Computed values

1. non-crystalline InGaZnO4 formed by cooling at 3 kelvin per picosecond, O atom (bonded to 3 In; 2.83 Å from the defect) at an O vacancy (charge 0; the missing O was bonded to 2 In and 1 Ga; nearest metals Ga at 1.6 Å, In at 1.8 Å, In at 2.4 Å, Ga at 3.3 Å and Zn at 3.4 Å): r2SCAN meta-GGA (remark: such values missed their lab check; a learned potential made the glass) ¹⁷O quadrupolar coupling constant C_Q 3.88 MHz, asymmetry parameter of the nuclear quadrupole interaction 0.48